Computed values

* gas-phase ligand exchange between Ni(CH$_{2}$CHCH$_{2}$)$_{2}$ and Si$_{2}$H$_{6}$ to form NiH(CH$_{2}$CHCH$_{2}$) and CH$_{2}$CHCH$_{2}$SiH$_{2}$SiH$_{3}$: ωB97X-D3(BJ) reaction entropy at 298 K and 1 bar 48.3 J/(mol K), zero-point contribution to the reaction enthalpy -1.8 kJ/mol
* the gas-phase reaction Al(CH3)3 + Si(OH)2(OSiH3)2 → Al(OSi(OH)(OSiH3)2)(CH3)2 + CH4, second reactant: a molecular model of a geminal silanol; surface modeled: silica: ωB97X-D3(BJ) (remark: the new group bends back onto the metal, which a surface may not allow) reaction entropy at 298 K and 1 bar -65.1 J/(mol K), zero-point contribution to the reaction enthalpy 5.8 kJ/mol
* gas-phase ligand exchange between SiH(CH$_{3}$)$_{3}$ and BH$_{3}$ to form SiH$_{2}$(CH$_{3}$)$_{2}$ and BH$_{2}$CH$_{3}$: ωB97X-D3(BJ) reaction entropy at 298 K and 1 bar 25.6 J/(mol K), zero-point contribution to the reaction enthalpy 2.2 kJ/mol
* silylation channel of the gas-phase NbF$_{5}$ + SiHCl$_{3}$ reaction leading to Nb(SiCl$_{3}$)F$_{4}$ + HF: ωB97X-D3(BJ) reaction entropy at 298 K and 1 bar -10.7 J/(mol K), zero-point contribution to the reaction enthalpy -2.5 kJ/mol
* gas-phase reaction HN(CH3)2 + SiH(OSiH3)3 → H2 + Si(OSiH3)3(N(CH3)2), second reactant: a molecular model of a hydride; surface modeled: silica: ωB97X-D3(BJ) reaction entropy at 298 K and 1 bar -40.5 J/(mol K), zero-point contribution to the reaction enthalpy -21.9 kJ/mol
* gas-phase addition reaction of RuOF$_{4}$ with BH$_{3}$ giving RuH(BH$_{2}$O)F$_{4}$: ωB97X-D3(BJ) (ωB97X-V for some structures) (remark: spin-contaminated; a species has a lower, rearranged form) reaction entropy at 298 K and 1 bar -71.1 J/(mol K), zero-point contribution to the reaction enthalpy -3.7 kJ/mol
* the gas-phase addition MoO2I2 + CH3OH → Mo(OHCH2O)(OH)I2: ωB97X-D3(BJ) reaction entropy at 298 K and 1 bar -156.5 J/(mol K), zero-point contribution to the reaction enthalpy 8.8 kJ/mol
* Ta((CH$_{3}$)$_{3}$CN)(N(CH$_{3}$)$_{2}$)3 + H$_{2}$O → Ta((CH$_{3}$)$_{3}$CNH)(N(CH$_{3}$)$_{2}$)3(OH) (addition, gas phase): ωB97X-D3(BJ) reaction entropy at 298 K and 1 bar -149.2 J/(mol K), zero-point contribution to the reaction enthalpy 10.2 kJ/mol
* gas-phase abstraction Ir(EtCp)(chd) + CH3 → Ir(cyclo[C(CHCH3)CHCHCHCH])(chd) + CH4, chd: 1,3-cyclohexadiene: ωB97X-D3(BJ) reaction entropy at 298 K and 1 bar 4.1 J/(mol K), zero-point contribution to the reaction enthalpy 1.7 kJ/mol
* the gas-phase protolysis MoOF4 + HN(CH3)2 → MoO(N(CH3)2)F3 + HF: ωB97X-D3(BJ) reaction entropy at 298 K and 1 bar -10.7 J/(mol K), zero-point contribution to the reaction enthalpy -9.4 kJ/mol
* the gas-phase oxidative addition IrCp(CO) + SiH2Cl2 → Ir(SiH2Cl)CpCl(CO): ωB97X-D3(BJ) reaction entropy at 298 K and 1 bar -186.2 J/(mol K), zero-point contribution to the reaction enthalpy 6.6 kJ/mol
* the gas-phase protolysis Pt(MeCp)(CH3)3 + HCOOH → Pt(HCOO)(CH3)3 + MeCpH, MeCpH: 1-methylcyclopentadiene: ωB97X-D3(BJ) reaction entropy at 298 K and 1 bar 7.4 J/(mol K), zero-point contribution to the reaction enthalpy -1.8 kJ/mol
* gas-phase reaction SiCl3(CH2CH2CH3) + Si(O)(OSiH3)3 → SiCl3(CHCH2CH3) + Si(OH)(OSiH3)3, second reactant: a molecular model of a non-bridging oxygen, which is an Si-O radical; surface modeled: silica: ωB97X-D3(BJ) reaction entropy at 298 K and 1 bar 9.3 J/(mol K), zero-point contribution to the reaction enthalpy -4.2 kJ/mol
* homogeneous gas reaction WCl$_{5}$ + H → WCl$_{4}$ + HCl (abstraction by H): ωB97X-D3(BJ) reaction entropy at 298 K and 1 bar 45.8 J/(mol K), zero-point contribution to the reaction enthalpy 13.1 kJ/mol
* the gas-phase oxygen transfer MoO2Cl2 + CO → MoOCl2 + CO2: ωB97X-D3(BJ) reaction entropy at 298 K and 1 bar 15.5 J/(mol K), zero-point contribution to the reaction enthalpy 6.1 kJ/mol
* the gas-phase protolysis TaI5 + CH3OH → Ta(CH3O)I4 + HI: ωB97X-D3(BJ) reaction entropy at 298 K and 1 bar 0.1 J/(mol K), zero-point contribution to the reaction enthalpy -11.1 kJ/mol
* gas-phase protolysis WOCl4 + (CH3)3CNH2 → WO((CH3)3CNH)Cl3 + HCl: ωB97X-D3(BJ) reaction entropy at 298 K and 1 bar -29.2 J/(mol K), zero-point contribution to the reaction enthalpy -11.4 kJ/mol